Computed values

We ran r²SCAN+rVV10 shifted to the HSE06 gap on C9H10BrNO in Cc and found that its refractive index along c* at a wavelength of 589 nm is 1.59, its real part of the refractive index for E ∥ b at 589 nm is 1.76 and its refractive index along the a axis at 589 nm is 2.11.